Computed values

Q: What does PBEsol give for rhombohedral Fe4PbSi3 in R3, No. 146 (remark: doubtful: it includes the strain energy of another functional's geometry)?
A: The enthalpy of formation is -0.1 eV/atom.

Task: estimate the PBE result for hexagonal CoCu in P-6m2, No. 187.
Answer: enthalpy of formation 0.1 eV/atom

Q: What does LAK give for PdNiGe4 in R-3m (remark: doubtful: it includes the strain energy of another functional's geometry)?
A: The enthalpy of formation is 0.0 eV/atom.

Task: estimate the r2SCAN result for CoW2Ge3Si3 in I4mm.
Answer: enthalpy of formation 0.0 eV/atom

Task: estimate the MACE-MPA-0 (machine-learned potential) result for tetragonal Sn2SrCaTi4O12 in I4/mmm, No. 139.
Answer: enthalpy of formation -2.8 eV/atom

Q: What does AM05 give for rhombohedral Ag3PSe3 in R3c, No. 161 (remark: doubtful: it includes the strain energy of another functional's geometry)?
A: The enthalpy of formation is 0.0 eV/atom.

Q: What does LDA give for cubic Y2Mn2Se7 in Fd-3m, No. 227 (remark: not the ground state; doubtful: it includes the strain energy of another functional's geometry)?
A: The enthalpy of formation is -1.0 eV/atom.

Q: What does PBE give for monoclinic IrNiSi2 in Pm, No. 6 (remark: doubtful: it includes the strain energy of another functional's geometry)?
A: The enthalpy of formation is -0.6 eV/atom.